Simulation summary

We ran PBE0-D3(BJ)//ωB97X-D3(BJ) on gaseous GeMe2 (name: dimethylgermanium) (remark: not checked against measurements; a structure keeps a stray imaginary mode) and found that its vertical ionization energy is 8.16 eV, its AIE is 7.73 eV, its electron affinity (vertical) is 0.49 eV and its EA_ad is 0.58 eV. When the etch step *Mo + *OH + HF(g) → *Mo-F + H2O(g) (HF turning OH into H2O; once the site has reacted with 1 HF) on Mo(110), with half a layer of O in threefold hollows (2×1) (periodic surface cell, 1.12 nm² in area) is calculated with transition-state theory on r2SCAN+rVV10 (remark: not checked against measurements; a lower path may exist; the products lie above the transition state), the log10 of the rate of passing over the activation barrier in s⁻¹ per available site, gas reactant at 1 Torr, 250 °C is 4.6, the log10 of the rate of passing over the activation barrier in s⁻¹ per available site, gas reactant at 1 Torr, 600 °C is 3.6, the log10 of the rate constant (s⁻¹) from the adsorbed state at 25 °C is 7.5, the log10 of the rate constant (s⁻¹) from the adsorbed state at 250 °C is 9.6 and the log10 of the rate constant (s⁻¹) from the adsorbed state at 600 °C is 10.7. When hydrogen diffusion along the Σ11 (113)[1-10] symmetric tilt grain boundary in face-centered cubic rhodium is calculated with r2SCAN (remark: this method missed its lab check), the segregation energy relative to the most stable site in bulk Rh (negative = favourable) is -0.17 eV. When the surface reaction Ni(cyclo[CCHCHCHCH])(CH2CHCH2)_ads → Ni(CH2CHCH2)_ads + cyclo[CCHCHCHCH]_ads on Ni(111) is calculated with r2SCAN+rVV10//rev-vdW-DF2 (remark: this method puts whole depositions too far uphill), the energy of reaction with all species adsorbed separately is 1.04 eV. When an O atom (bonded to 1 Ga and 2 Zn; 2.90 Å from the defect) at interstitial H (charge -1; as H on metal; nearest metals In at 2.0 Å, In at 2.1 Å, In at 2.3 Å, Zn at 2.8 Å and Ga at 3.4 Å) in amorphous In-Ga-Zn oxide (In:Ga:Zn = 5:1:3) is calculated with r2SCAN (remark: such values missed their lab check; a learned potential made the glass; usually not the lowest form at this charge), the ¹⁷O C_Q is 4.77 MHz and the η (EFG) is 0.55. We ran transition-state theory on r2SCAN+rVV10 on the reaction As-Se + H2O → As-OH + H-Se of one molecule with one As-Se bond in As2Se3 with an amorphous structure (at one 2.4 Å bond picked as typical, with the attacked As bonded to 3 Se, and the leaving Se to 1 Se and 1 As at an angle of 97° to the bond) (remark: not checked against measurements; a learned potential made the glass; may be several orders of magnitude too high; no tunnelling or back reaction) and found that its log10 of the rate constant in s⁻¹ from the pre-reaction complex at 25 °C is -15.7 and its log₁₀ k_eff (effective rate per bond in s⁻¹, equilibrium with 1 bar gas, 25 °C) is -15.7. When the reaction Ga* + 3 F* + 2 HI(g) → Ga vacancy + GaFI2(g) + 2 HF(g) at a top Ga atom (originally bonded to 5 F) on fivefold site of GaF3(01-12) (periodic surface cell, 2.01 nm² in area) is calculated with RPBE//r2SCAN+rVV10 (remark: r2SCAN+rVV10 missed its lab check on which materials etch), the net reaction energy per atom removed is 1.09 eV. When an aluminum monovacancy in hexagonal Al3Y in P63/mmc, no. 194 is calculated with PBEsol (remark: the same calculation in r2SCAN missed its lab check on diffusion in compounds), the basal-plane migration energy is 1.85 eV, the basal-plane diffusion activation energy Q, E_f + E_m, stoichiometric composition at 300 °C is 3.45 eV, the E_m along c is 0.83 eV and the c-axis diffusion activation energy Q, E_f + E_m, stoichiometric composition at 300 °C is 2.43 eV. When TiO2 in the rutile structure with Ti partially replaced by In and W (2 and 1, respectively, in 8 formula units) (Imm2 symmetry, lowest in energy of the configurations tested, zero-stress cell, axes as in ideal rutile (a ≤ b), single domain at constant strain and 0 K) is calculated with r2SCAN+rVV10 with PBEsol's Born charges and ε∞ (remark: this method missed its lab check; the cell is polar, so this may be a frozen ferroelectric's response; undoped rutile TiO2 comes out much too soft), the mean zero-frequency dielectric permittivity ε(0) is 89.4, the static dielectric constant along a is 106, the b-axis static k value is 106 and the static permittivity parallel to the c axis is 56.5. When a Si dangling bond (backed by three Si, a centre of the Pb family) near the interface of SiO2 on Si0.75Ge0.25(110) strained to Si (0.9 Å into the Si0.75Ge0.25 from interface 1, total charge +1, reaction: Si-H + H on an anion → bare Si + H2) is calculated with r2SCAN (remark: one path at one site in one model; the same calculation in HSE06 missed its lab check), the relative IS energy (reference: neutral dangling bond alone + H2 gas + hole at E_v of Si0.75Ge0.25) is 0.14 eV, the ΔE of the transition state vs. lone neutral DB, free H2 and one hole at E_VBM(Si0.75Ge0.25) is 0.79 eV and the final-state energy relative to the isolated neutral dangling bond, gas-phase H2 and a hole at the Si0.75Ge0.25 VBM is 0.38 eV. We ran RPBE//r2SCAN+rVV10 on the reaction Ga* + 3 F* + Hdmae(g) → Ga vacancy + GaF2(dmae)(g) + HF(g) (dmae = 2-dimethylaminoethoxide) at a top Ga atom (originally bonded to 3 F and 2 O) on surface-fluorinated β-Ga2O3(010), 11.6 F nm⁻² (periodic surface cell, 1.37 nm² in area) (remark: r2SCAN+rVV10 missed its lab check on which materials etch; the surface is metastable, as it has a lower form) and found that its net reaction energy per atom removed is 1.57 eV. When an O vacancy near the interface of amorphous SiO2 on one-layer MoS2 (2.5 Å into the amorphous SiO2 from interface 1, total charge 0, reaction: Si-Si + H2O → Si-OH + H-Si) is calculated with HISS (remark: one path at one site in one model; the reactants have a lower arrangement; not checked against measurements), the activation barrier in the forward direction is 1.14 eV and the reaction energy is -2.44 eV.